Calculated properties

At the PET-OMAD-S (machine-learned potential) level, SiO2 in Fd-3m (+1.2% uniaxial strain along [001]) shows an energy difference ΔE with respect to the unstrained lattice of 0.597 meV/atom and a tension-positive uniaxial stress of 0.950 GPa.
At the PET-MAD-S 1.6 (machine-learned potential) level, CaHfRb2Se4 in C2/m (under uniaxial strain of +1.2% in the [100] direction) shows an energy difference ΔE with respect to the unstrained lattice of 0.984 meV/atom and a tension-positive uniaxial stress of 0.800 GPa.
According to PET-OMat-S (machine-learned potential), Ni2PdSi4Zr in Pm ((001)-plane biaxial strain: +4.5%) has an energy difference ΔE with respect to the unstrained lattice of 21.83 meV/atom and a direction-averaged in-plane stress σip (positive for tension) of 3.387 GPa.
According to DFT (PBEsol), MgO2Zn in P3m1 ((11-20)-plane biaxial strain: +1%) has an energy difference ΔE with respect to the unstrained lattice of 1.198 meV/atom and a direction-averaged in-plane stress σip (positive for tension) of 1.793 GPa.
According to DFT (PBEsol), a two-dimensional structure of HfS2Se6Sn3 (biaxial in-plane strain ε = -0.75%) has an energy difference ΔE with respect to the unstrained lattice of 1.375 meV/atom and an average in-plane stress (tensile positive) of -0.620 N/m.
At the SevenNet-l3i5 (machine-learned potential) level, SnSiO4 in C2 (+3% biaxial strain in the (100) plane) shows an energy difference ΔE with respect to the unstrained lattice of 5.356 meV/atom and a direction-averaged in-plane stress σip (positive for tension) of 1.495 GPa.
At the revPBE level, CdHgSSe in R3m ((0001)-plane biaxial strain: -3%) shows an energy difference ΔE with respect to the unstrained lattice of 14.13 meV/atom and a direction-averaged in-plane stress σip (positive for tension) of -2.687 GPa.
At the MACE-MPA-0+D3(BJ) (machine-learned potential) level, MoS2Te2W in P-6m2 (strained +0.75% in shear between [11-20] and [0001]) shows an energy difference ΔE with respect to the unstrained lattice of 0.052 meV/atom and a shear stress τ of 0.099 GPa.
According to SevenNet-0 (machine-learned potential), InPS4 in I-4 ((001)-plane biaxial strain: -1%) has an energy difference ΔE with respect to the unstrained lattice of 0.175 meV/atom and a direction-averaged in-plane stress σip (positive for tension) of -0.089 GPa.
According to MACE-MPA-0 (machine-learned potential), tetragonal WSi2 in I4/mmm (-1.5% biaxial strain in the (100) plane, other dimensions held) has an energy difference ΔE with respect to the unstrained lattice of 15.19 meV/atom and a direction-averaged in-plane stress σip (positive for tension) of -12.40 GPa.
According to PET-OMAD-S (machine-learned potential), GeN4Si2 in Cc ((010)-plane biaxial strain: +1%) has an energy difference ΔE with respect to the unstrained lattice of 2.961 meV/atom and a direction-averaged in-plane stress σip (positive for tension) of 4.672 GPa.
According to MACE-MPA-0 (machine-learned potential), CHf2N in R-3m ((0001)-plane biaxial strain: -0.5%) has an energy difference ΔE with respect to the unstrained lattice of 1.092 meV/atom and a direction-averaged in-plane stress σip (positive for tension) of -2.907 GPa.